TiCoP [Pnma]; DFT (r2SCAN); ε_1 at 633 nm: 1.6; imaginary dielectric function ε_2(633 nm): 26
tetragonal CrNi2Zn [P4/mmm, No. 123]; DFT (r2SCAN); ε_1 at 633 nm: -14; imaginary dielectric function ε_2(633 nm): 37
orthorhombic Ca5Au6 [Immm, No. 71]; DFT (r2SCAN); ε_1 at 633 nm: -1.3; imaginary dielectric function ε_2(633 nm): 9.0
hexagonal YAuAl [P-6m2, No. 187]; DFT (r2SCAN); ε_1 at 633 nm: -3.4; imaginary dielectric function ε_2(633 nm): 16
tetragonal SrCa2MgPd [P4/mmm, No. 123]; DFT (r2SCAN); ε_1 at 633 nm: -8.2; imaginary dielectric function ε_2(633 nm): 8.2
orthorhombic BaIn2Ga [Amm2, No. 38]; DFT (r2SCAN); ε_1 at 633 nm: -3.0; imaginary dielectric function ε_2(633 nm): 29
hexagonal Ti10Ge3As3 [P-62m, No. 189]; DFT (r2SCAN); ε_1 at 633 nm: 0.94; imaginary dielectric function ε_2(633 nm): 16
orthorhombic Pd2Pt3Zn3 [Immm, No. 71]; DFT (r2SCAN); ε_1 at 633 nm: -7.5; imaginary dielectric function ε_2(633 nm): 27
tetragonal CaAu6Zn [P4/mmm, No. 123]; DFT (r2SCAN); ε_1 at 633 nm: -14; imaginary dielectric function ε_2(633 nm): 13
B1 zirconium(IV) carbide; DFT (r2SCAN); ε_1 at 633 nm: 3.7; imaginary dielectric function ε_2(633 nm): 15
tetragonal Hf3Pt12Cu [P4/mmm, No. 123]; DFT (r2SCAN); ε_1 at 633 nm: 9.6; imaginary dielectric function ε_2(633 nm): 37
tetragonal Ta2Nb [I4/mmm, No. 139]; DFT (r2SCAN); ε_1 at 633 nm: -3.3; imaginary dielectric function ε_2(633 nm): 8.6
PdPtAgBi [F-43m]; DFT (r2SCAN); ε_1 at 633 nm: 7.4; imaginary dielectric function ε_2(633 nm): 15
orthorhombic Au4Ga4Sn3 [Immm, No. 71]; DFT (r2SCAN); ε_1 at 633 nm: -30; imaginary dielectric function ε_2(633 nm): 27
cubic MgAuGa [F-43m, No. 216]; DFT (r2SCAN); ε_1 at 633 nm: -18; imaginary dielectric function ε_2(633 nm): 6.6
hexagonal Pt2HfIn [P63/mmc, No. 194]; DFT (r2SCAN); ε_1 at 633 nm: 4.5; imaginary dielectric function ε_2(633 nm): 9.2
orthorhombic Mg5Rh2Pt [Pbam, No. 55]; DFT (r2SCAN); ε_1 at 633 nm: -2.6; imaginary dielectric function ε_2(633 nm): 18
Fe6ZnGe6 [P6/mmm]; DFT (r2SCAN); ε_1 at 633 nm: 0.33; imaginary dielectric function ε_2(633 nm): 25
orthorhombic LaBeH5 [Imm2, No. 44]; DFT (r2SCAN); ε_1 at 633 nm: 7.4; imaginary dielectric function ε_2(633 nm): 1.9
TmCuGe [P63/mmc]; DFT (r2SCAN); ε_1 at 633 nm: -4.2; imaginary dielectric function ε_2(633 nm): 26
orthorhombic SrMg5Pt2 [Immm, No. 71]; DFT (r2SCAN); ε_1 at 633 nm: -12; imaginary dielectric function ε_2(633 nm): 11
tetragonal Nb14MoSn [P4/mmm, No. 123]; DFT (r2SCAN); ε_1 at 633 nm: -8.3; imaginary dielectric function ε_2(633 nm): 22
orthorhombic Ca3Zn8 [Immm, No. 71]; DFT (r2SCAN); ε_1 at 633 nm: -16; imaginary dielectric function ε_2(633 nm): 9.3
tetragonal TaNb5Ir2 [P-4m2, No. 115]; DFT (r2SCAN); ε_1 at 633 nm: -3.3; imaginary dielectric function ε_2(633 nm): 38
tetragonal ThRuAsN [P4/nmm, No. 129]; DFT (r2SCAN); ε_1 at 633 nm: 9.0; imaginary dielectric function ε_2(633 nm): 20
hexagonal LaVSn3 [P63/mmc, No. 194]; DFT (r2SCAN); ε_1 at 633 nm: 4.7; imaginary dielectric function ε_2(633 nm): 32
MgTiZn6 [P4/mmm]; DFT (r2SCAN); ε_1 at 633 nm: 0.22; imaginary dielectric function ε_2(633 nm): 25
orthorhombic Ba3Cu9Zn2 [Immm, No. 71]; DFT (r2SCAN); ε_1 at 633 nm: -8.4; imaginary dielectric function ε_2(633 nm): 11
tetragonal YCu4P3 [P4/nmm, No. 129]; DFT (r2SCAN); ε_1 at 633 nm: 10; imaginary dielectric function ε_2(633 nm): 18
orthorhombic TiV2Mo3B4 [Amm2, No. 38]; DFT (r2SCAN); ε_1 at 633 nm: 4.4; imaginary dielectric function ε_2(633 nm): 28
monoclinic Pd4Pt3Ga [C2/m, No. 12]; DFT (r2SCAN); ε_1 at 633 nm: -13; imaginary dielectric function ε_2(633 nm): 20
cubic HfZr3O [Pm-3m, No. 221]; DFT (r2SCAN); ε_1 at 633 nm: 3.1; imaginary dielectric function ε_2(633 nm): 31